Calculated properties

When a Ga atom (bonded to 5 O; to 6 O without the defect; 2.17 Å from the defect) at an O vacancy holding one H (charge +1; as H on metal; the missing O was bonded to 3 Ga; nearest metals Ga at 1.8 Å, Ga at 2.0 Å, Ga at 2.2 Å, Ga at 3.1 Å and Zn at 3.1 Å) in amorphous In-Ga-Zn oxide (In:Ga:Zn = 1:4:1) is calculated with LAK on r²SCAN geometries (remark: such values missed their lab check; a learned potential made the glass), the C_Q (e²qQ/h) of ⁷¹Ga is -21.4 MHz.